Calculations on Y4GeSe2 [Cmcm, No. 63] with r2SCAN+rVV10 yield an occupation n_4p per Se atom of 4.5 and a mean energy of the filled selenium 4p states measured from the Fermi level of -5.04 eV.

Calculations on V12Sn3P [Pmmm, No. 47] with r2SCAN meta-GGA yield an occupation n_3p per P atom of 3.8 and a mean energy of the filled phosphorus 3p states measured from the Fermi level of -4.80 eV.

Calculations on RbCaUCl6 [P-31c, No. 163] with r2SCAN+U yield an occupation n_4p per Rb atom of 6.0, a DOS-weighted average of E − E_VBM over occupied Rb 4p states of -11.33 eV, an occupation n_6d per U atom of 1.6, an occupation n_5f per U atom of 3.2, a DOS-weighted average of E − E_VBM over occupied U 5f states of -0.07 eV and an occupation n_3p per Cl atom of 5.6.

With r2SCAN meta-GGA, we obtain for Ca3GaGe2 [Pnma, No. 62] an occupation n_4p per Ge atom of 3.8 and a mean energy of the filled germanium 4p states measured from the Fermi level of -1.88 eV.

With r2SCAN+rVV10, we obtain for KNa2SbI6 [R3, No. 146] an occupation n_3p per K atom of 6.0, a DOS-weighted average of E − E_VBM over occupied K 3p states of -12.90 eV, an occupation n_5s per Sb atom of 2.0, a DOS-weighted average of E − E_VBM over occupied Sb 5s states of -7.85 eV, an occupation n_5p per Sb atom of 2.4 and an occupation n_5p per I atom of 5.5.

With r2SCAN meta-GGA, we obtain for La2Sc2Si2O [I4/mmm, No. 139] an occupation n_3p per Si atom of 3.2, a mean energy of the filled silicon 3p states measured from the Fermi level of -2.08 eV, an occupation n_2p per O atom of 4.9 and a mean energy of the filled oxygen 2p states measured from the Fermi level of -6.19 eV.

With r2SCAN+rVV10, we obtain for Ba8BiP4 [C2/m] an occupation n_3p per P atom of 5.0 and a mean energy of the filled phosphorus 3p states measured from the Fermi level of -1.53 eV.

With r2SCAN meta-GGA, we obtain for Yb4Ru7Sb6 [Im-3m] an occupation n_5d per Yb atom of 2.1, an occupation n_4f per Yb atom of 13.5, a mean energy of the filled ytterbium 4f states measured from the Fermi level of -0.81 eV, an occupation n_4d per Ru atom of 7.5, a mean energy of the filled ruthenium 4d states measured from the Fermi level of -2.00 eV and an occupation n_5s per Sb atom of 1.3.

With r2SCAN meta-GGA, we obtain for AgAu3Sn2 [Cmcm, No. 63] an occupation n_4d per Ag atom of 9.9, a mean energy of the filled silver 4d states measured from the Fermi level of -4.16 eV, an occupation n_5d per Au atom of 9.7, a mean energy of the filled gold 5d states measured from the Fermi level of -4.96 eV, an occupation n_5s per Sn atom of 1.7 and a mean energy of the filled tin 5s states measured from the Fermi level of -7.23 eV.

Calculations on titanium ditelluride [P63mc, No. 186] with r2SCAN+rVV10 yield an occupation n_3d per Ti atom of 2.8, a mean energy of the filled titanium 3d states measured from the Fermi level of -2.37 eV, an occupation n_5s per Te atom of 1.8, a mean energy of the filled tellurium 5s states measured from the Fermi level of -11.19 eV, an occupation n_5p per Te atom of 4.4 and a mean energy of the filled tellurium 5p states measured from the Fermi level of -2.80 eV.

With r2SCAN meta-GGA, we obtain for NaLa(SeO3)2 [P21/c, No. 14] an occupation n_5d per La atom of 1.1, a DOS-weighted average of E − E_VBM over occupied La 5d states of -3.23 eV, an occupation n_4f per La atom of 0.2, a DOS-weighted average of E − E_VBM over occupied La 4f states of -2.12 eV, an occupation n_4p per Se atom of 2.2 and a DOS-weighted average of E − E_VBM over occupied Se 4p states of -4.79 eV.

Calculations on K3Co2F7 [C2] with r2SCAN+U yield an occupation n_3p per K atom of 6.0, a DOS-weighted average of E − E_VBM over occupied K 3p states of -11.87 eV, an occupation n_3d per Co atom of 7.1, a DOS-weighted average of E − E_VBM over occupied Co 3d states of -2.13 eV, an occupation n_2p per F atom of 5.8 and a DOS-weighted average of E − E_VBM over occupied F 2p states of -3.62 eV.

With r2SCAN meta-GGA, we obtain for Ba2CuO2Se [P4/mmm, No. 123] an occupation n_5p per Ba atom of 5.9, a mean energy of the filled barium 5p states measured from the Fermi level of -11.74 eV, an occupation n_3d per Cu atom of 9.3, a mean energy of the filled copper 3d states measured from the Fermi level of -2.82 eV, an occupation n_2p per O atom of 5.2 and a mean energy of the filled oxygen 2p states measured from the Fermi level of -2.68 eV.

With r2SCAN meta-GGA, we obtain for CaPdAl [P-62m, No. 189] an occupation n_4d per Pd atom of 9.5, a mean energy of the filled palladium 4d states measured from the Fermi level of -3.43 eV, an occupation n_3p per Al atom of 2.5 and a mean energy of the filled aluminum 3p states measured from the Fermi level of -2.59 eV.

With r2SCAN meta-GGA, we obtain for ZrRh2 [Pnma] an occupation n_4d per Zr atom of 2.8, a mean energy of the filled zirconium 4d states measured from the Fermi level of -2.96 eV, an occupation n_4d per Rh atom of 8.3 and a mean energy of the filled rhodium 4d states measured from the Fermi level of -2.56 eV.

Calculations on CaNiSb [I41md] with r2SCAN meta-GGA yield an occupation n_3d per Ni atom of 9.1, a mean energy of the filled nickel 3d states measured from the Fermi level of -1.43 eV, an occupation n_5s per Sb atom of 1.7, a mean energy of the filled antimony 5s states measured from the Fermi level of -9.71 eV, an occupation n_5p per Sb atom of 4.3 and a mean energy of the filled antimony 5p states measured from the Fermi level of -2.93 eV.